[HSE06-D3//r2SCAN+rVV10] ZrCp(NMe2)3 adsorbed on hydroxylated monoclinic ZrO2(-111), with 4.5 bridging OH per nm², coverage 0.75 per nm², intact (remark: not checked against measurements): adsorption energy, negative when adsorption is favourable = -1.81 eV
[ωB97M-V//r2SCAN+rVV10] EtOH adsorbed on α-cristobalite SiO2(101) with 2.4 OSiMe3 and 2.4 OH per nm², coverage 0.61 per nm², intact (remark: not checked against measurements; one of several forms of this termination): adsorption energy, negative when adsorption is favourable = -0.81 eV
[RPBE//rev-vdW-DF2] CH2NH on tetragonal MoSi2(112) with Si termination (remark: the same calculation in rev-vdW-DF2 missed its lab check): surface binding energy of the adsorbate, Eb (negative if bound) = -1.12 eV, formation energy relative to CH4(g), NH3(g) and H2(g) = 1.34 eV
[optB88-vdW//rev-vdW-DF2] Ni(PF3)4 adsorbed on Al/Ni-terminated NiAl(110) precovered with 12.2 Al per nm², 1.64 nm² cell (remark: the same calculation in rev-vdW-DF2 missed its lab check on clean surfaces): surface binding energy of the adsorbate, Eb (negative if bound) = -0.65 eV, ΔE_ads relative to the clean surface (positive = weaker adsorption) = -0.02 eV
[ωB97M-V//r2SCAN+rVV10] tricarbonyl(1,3-cyclohexadiene)ruthenium adsorbed on amorphous Al2O3 with 7.2 OH per nm², coverage 0.90 per nm², intact (remark: not checked against measurements; one small patch, and a learned potential made the glass; the surface is metastable, as it has a lower form): adsorption energy, negative when adsorption is favourable = -0.97 eV
[vdW-DF2] iPrOH adsorbed on bare β-Mo2N(001), coverage 0.69 per nm², intact (remark: the same calculation in r2SCAN+rVV10 missed its lab check; the surface is metastable, as it has a lower form): adsorption energy, negative when adsorption is favourable = -0.89 eV
[rev-vdW-DF2] NMe3 adsorbed on bare cubic TaN(100), distorted, coverage 0.65 per nm², intact (remark: the same calculation in r2SCAN+rVV10 missed its lab check; the thin slab distorts; the surface is metastable, as it has a lower form): adsorption energy, negative when adsorption is favourable = -1.27 eV
[RPA@PBEsol//r2SCAN+rVV10] adsorption structure of ZrCl4 on bare, non-hydroxylated m-HfO2(-111), coverage 0.76 per nm², intact (remark: not checked against measurements; partly dissociated, with a bond stretched by over 18%): adsorption energy, negative when adsorption is favourable = -3.28 eV